Simulation summary

wurtzite ZnS with Mg on 50% of the cation sites, stress-free, one quasi-random Zn24Mg24S48 cell, uniform polarization reversal through the layered hexagonal structure
functional: r2SCAN
P_s along c (ΔP/2): 59.1 μC/cm2

Gd-doped wurtzite GaN with Gd on 33.3% of cation sites, (0001) film with ε_xx = ε_yy = -1% in the film plane, one Ga32Gd16N48 SQS supercell, all dipoles reversed together via the layered hexagonal structure
functional: r2SCAN
P_s along c (ΔP/2): 112.2 μC/cm2